Simulation summary

With r²SCAN+rVV10, we obtain for ordered Hf₀.₂₅Zr₀.₇₅CoNiZn (#215) a mean atomic volume of 13 Å^3/atom.